{"compound": "bare (0001)-oriented ruthenium surface", "system": "ordered monolayer of the phosphonic acid C18H39O3P (R-PO(OH)2 → RPO3* + H2, R = octadecyl), packing density 3.17 molecules/nm², 1 per supercell", "method": "rev-vdW-DF2", "remark": "not checked against measurements", "reaction energy per molecule (from the uncoated surface and the gas, negative if favourable) [eV]": -3.25, "reaction energy per area (from the uncoated surface and the gas, negative if favourable) [eV/nm²]": -10.3, "work function of the uncoated surface [eV]": 5.38}
{"compound": "bare m-ZrO₂(1̄11) surface", "system": "ordered monolayer of the thiol C11H24OS (R-SH → RS* + H*, R = 11-hydroxyundecyl, H* on a surface anion), packing density 2.25 molecules/nm², 1 per supercell", "method": "r2SCAN+rVV10 on rev-vdW-DF2 geometries", "remark": "not checked against measurements", "reaction energy per molecule (from the uncoated surface and the gas, negative if favourable) [eV]": -2.58}
{"compound": "unfunctionalized TiC(100)", "system": "ordered monolayer of the phosphonic acid C12H27O3P (R-PO(OH)2 → RPO3H* + ½ H2, R = dodecyl), packing density 4.29 molecules/nm², 2 per supercell", "method": "rev-vdW-DF2", "remark": "not checked against measurements", "reaction energy per molecule (from the uncoated surface and the gas, negative if favourable) [eV]": -2.70, "reaction energy per area (from the uncoated surface and the gas, negative if favourable) [eV/nm²]": -11.6, "work function of the uncoated surface [eV]": 4.71}
{"compound": "bare (100)-oriented copper surface", "system": "ordered monolayer of the phosphonic acid C12H24F3O3P (R-PO(OH)2 → RPO3H* + ½ H2, R = 12,12,12-trifluorododecyl), packing density 3.94 molecules/nm², 1 per supercell", "method": "r2SCAN+rVV10 on rev-vdW-DF2 geometries", "remark": "not checked against measurements", "reaction energy per molecule (from the uncoated surface and the gas, negative if favourable) [eV]": -2.96, "work function of the uncoated surface [eV]": 4.66}
{"compound": "uncovered (110) surface of SnO₂ with the rutile structure", "system": "ordered monolayer of the alcohol C10H5F17O (R-OH → RO* + H*, R = 1H,1H,2H,2H-perfluorodecyl, H* on a surface anion), packing density 3.11 molecules/nm², 2 per supercell", "method": "rev-vdW-DF2", "remark": "not checked against measurements; sensitive to the slab's thickness", "reaction energy per molecule (from the uncoated surface and the gas, negative if favourable) [eV]": -2.30, "reaction energy per area (from the uncoated surface and the gas, negative if favourable) [eV/nm²]": -7.1}
{"compound": "bare (111)-oriented iridium surface", "system": "ordered monolayer of the carboxylic acid C5H10O2 (R-COOH → RCOO* + ½ H2, R = butyl), packing density 3.93 molecules/nm², 1 per supercell", "method": "optB88-vdW on rev-vdW-DF2 geometries", "remark": "not checked against measurements; a thicker slab probably binds a little more strongly", "reaction energy per molecule (from the uncoated surface and the gas, negative if favourable) [eV]": -1.22}
{"compound": "uncovered (110) surface of TiO₂ with the rutile structure", "system": "ordered monolayer of the thiol C11H24S (R-SH → RS* + H*, R = undecyl, H* on a surface anion), packing density 3.49 molecules/nm², 2 per supercell", "method": "BEEF-vdW on rev-vdW-DF2 geometries", "remark": "not checked against measurements; sensitive to the slab's thickness; protons moved, so the layer isn't quite the equation's product", "reaction energy per molecule (from the uncoated surface and the gas, negative if favourable) [eV]": -0.90}
{"compound": "bare (111)-oriented palladium surface", "system": "ordered monolayer of the phosphonic acid C4H11O3P (R-PO(OH)2 → RPO3H* + ½ H2, R = butyl), packing density 5.09 molecules/nm², 1 per supercell", "method": "r2SCAN+rVV10 on rev-vdW-DF2 geometries", "remark": "not checked against measurements; r2SCAN+rVV10's magnetism here may be an artefact", "reaction energy per molecule (from the uncoated surface and the gas, negative if favourable) [eV]": -1.38, "work function of the uncoated surface [eV]": 5.34}
{"compound": "bare tetragonal SrTiO3(001), TiO2-ended", "system": "ordered monolayer of the sulfonic acid C18H38O3S (R-SO3H → RSO3* + H*, R = octadecyl, H* on a surface anion), packing density 2.2 molecules/nm², 2 per supercell", "method": "BEEF-vdW on rev-vdW-DF2 geometries", "remark": "not checked against measurements", "reaction energy per molecule (from the uncoated surface and the gas, negative if favourable) [eV]": -3.49}
{"compound": "bare Ta(110)", "system": "ordered monolayer of the phosphonic acid C11H23O3P (R-PO(OH)2 → RPO3H* + ½ H2, R = undec-10-enyl), 3.72 molecules per nm², 2 per cell", "method": "BEEF-vdW on rev-vdW-DF2 geometries", "remark": "not checked against measurements", "reaction energy per molecule (from the uncoated surface and the gas, negative if favourable) [eV]": -3.35, "work function of the uncoated surface [eV]": 5.00}
{"compound": "bare wurtzite ZnO(10-10)", "system": "ordered monolayer of the sulfonic acid C6H6O3S (R-SO3H → RSO3* + H*, R = phenyl, H* on a surface anion), 2.98 molecules per nm², 1 per cell", "method": "r2SCAN+rVV10 on rev-vdW-DF2 geometries", "remark": "not checked against measurements", "reaction energy per molecule (from the uncoated surface and the gas, negative if favourable) [eV]": -3.23}
{"compound": "bare Ni(111)", "system": "ordered monolayer of C6H6O (R-OH → RO* + ½ H2, R = phenyl), 3.21 molecules per nm², 1 per cell", "method": "optB88-vdW on rev-vdW-DF2 geometries", "remark": "not checked against measurements", "reaction energy per molecule (from the uncoated surface and the gas, negative if favourable) [eV]": -0.84}
{"compound": "bare (111)-oriented silver surface", "system": "ordered monolayer of the amine C10H6F17N (R-NH2 → RNH2*, R = 1H,1H,2H,2H-perfluorodecyl), packing density 2.78 molecules/nm², 1 per supercell", "method": "optB88-vdW on rev-vdW-DF2 geometries", "remark": "not checked against measurements", "reaction energy per molecule (from the uncoated surface and the gas, negative if favourable) [eV]": -1.77}
{"compound": "unfunctionalized Cu₂O(111)", "system": "ordered monolayer of the carboxylic acid C12H25NO2 (R-COOH → RCOO* + H*, R = 11-aminoundecyl, H* on a surface anion), packing density 4.84 molecules/nm², 3 per supercell", "method": "BEEF-vdW on rev-vdW-DF2 geometries", "remark": "not checked against measurements; a non-stoichiometric surface may be more stable; not every molecule is bonded to the surface; protons moved, so the layer isn't quite the equation's product; includes a rearrangement of the surface", "reaction energy per molecule (from the uncoated surface and the gas, negative if favourable) [eV]": -1.82}
{"compound": "bare tetragonal W2N(001), of the β-Mo2N type", "system": "ordered monolayer of the carboxylic acid C9H18O2 (R-COOH → RCOO* + ½ H2, R = octyl), 5.46 molecules per nm², 1 per cell", "method": "rev-vdW-DF2", "remark": "not checked against measurements; the uncoated surface has a lower, rebuilt form", "reaction energy per molecule (from the uncoated surface and the gas, negative if favourable) [eV]": -3.44, "reaction energy per area (from the uncoated surface and the gas, negative if favourable) [eV/nm²]": -18.8}
{"compound": "unfunctionalized GaN(101̄0)", "system": "ordered monolayer of the thiol C4H10S (R-SH → RS* + H*, R = butyl, H* on a surface anion), packing density 2.43 molecules/nm², 2 per supercell", "method": "BEEF-vdW on rev-vdW-DF2 geometries", "remark": "not checked against measurements", "reaction energy per molecule (from the uncoated surface and the gas, negative if favourable) [eV]": -2.69}
{"compound": "unfunctionalized NiAl(110)", "system": "ordered monolayer of the amine C6H7N (R-NH2 → RNH2*, R = phenyl), packing density 4.33 molecules/nm², 2 per supercell", "method": "BEEF-vdW on rev-vdW-DF2 geometries", "remark": "not checked against measurements", "reaction energy per molecule (from the uncoated surface and the gas, negative if favourable) [eV]": -0.56, "work function of the uncoated surface [eV]": 4.89}
{"compound": "Si(111), with one OH on each top Si atom", "system": "ordered monolayer of the aminosilane C14H16F17NSi (O-H* + R-SiMe2(NMe2) → O-SiMe2R* + HNMe2, R = 1H,1H,2H,2H-perfluorodecyl), packing density 2.61 molecules/nm², 1 per supercell", "method": "r2SCAN+rVV10 on rev-vdW-DF2 geometries", "remark": "not checked against measurements", "reaction energy per molecule (from the uncoated surface and the gas, negative if favourable) [eV]": -1.49}
{"compound": "bare (111)-oriented rhodium surface", "system": "ordered monolayer of the sulfonic acid C8H18O3S (R-SO3H → RSO3* + ½ H2, R = octyl), packing density 4.02 molecules/nm², 1 per supercell", "method": "BEEF-vdW on rev-vdW-DF2 geometries", "remark": "not checked against measurements", "reaction energy per molecule (from the uncoated surface and the gas, negative if favourable) [eV]": -1.21, "work function of the uncoated surface [eV]": 5.36}
{"compound": "bare (0001)-oriented titanium surface", "system": "ordered monolayer of the amine C4H11N (R-NH2 → RNH2*, R = butyl), packing density 4.49 molecules/nm², 1 per supercell", "method": "rev-vdW-DF2", "remark": "not checked against measurements; r2SCAN+rVV10's magnetism here may be an artefact; without spin, though the layer may be magnetic", "reaction energy per molecule (from the uncoated surface and the gas, negative if favourable) [eV]": -1.35, "reaction energy per area (from the uncoated surface and the gas, negative if favourable) [eV/nm²]": -6.1}
{"compound": "bare (111)-oriented gold surface", "system": "ordered monolayer of the carboxylic acid C13H10O2 (R-COOH → RCOO* + ½ H2, R = biphenyl-4-yl), packing density 3.43 molecules/nm², 1 per supercell", "method": "BEEF-vdW on rev-vdW-DF2 geometries", "remark": "not checked against measurements; without the herringbone reconstruction", "reaction energy per molecule (from the uncoated surface and the gas, negative if favourable) [eV]": 0.18, "work function of the uncoated surface [eV]": 5.37}
{"compound": "bare (111)-oriented platinum surface", "system": "ordered monolayer of the thiol C11H24OS (R-SH → RS* + ½ H2, R = 11-hydroxyundecyl), packing density 5 molecules/nm², 1 per supercell", "method": "BEEF-vdW on rev-vdW-DF2 geometries", "remark": "not checked against measurements", "reaction energy per molecule (from the uncoated surface and the gas, negative if favourable) [eV]": -1.62, "work function of the uncoated surface [eV]": 5.92}
{"compound": "surface-hydroxylated alpha-Al₂O₃(0001) with bridged OH groups at an areal density of 15.3 nm⁻²", "system": "ordered monolayer of the aminosilane C15H36N2Si (O-H* + R-SiMe2(NMe2) → O-SiMe2R* + HNMe2, R = 11-aminoundecyl), packing density 2.56 molecules/nm², 2 per supercell", "method": "r2SCAN+rVV10 on rev-vdW-DF2 geometries", "remark": "not checked against measurements", "reaction energy per molecule (from the uncoated surface and the gas, negative if favourable) [eV]": -1.05}
{"compound": "unfunctionalized AlN(101̄0)", "system": "ordered monolayer of the carboxylic acid C7HF5O2 (R-COOH → RCOO* + H*, R = pentafluorophenyl, H* on a surface anion), packing density 4.32 molecules/nm², 2 per supercell", "method": "BEEF-vdW on rev-vdW-DF2 geometries", "remark": "not checked against measurements", "reaction energy per molecule (from the uncoated surface and the gas, negative if favourable) [eV]": -4.16}